crystal  symmetry  theory  E_mix (ref. KNbO3 and KTaO3, both R-3) [meV atom⁻¹]
rhombohedral ordered KTa0.5Nb0.5O3  R3  PET-OMAD-S (machine-learned potential)  1.717